First-principles data

KLuO₂ (space group #166); r²SCAN; density ρ: 6.72 g/cm³; decomposition energy (negative if stable): -166 meV/atom; cohesive energy: 5.73 eV/atom
pyrochlore La₂Hf₂O₇ (space group #227); HSE06; calculated direct band gap: 5.98 eV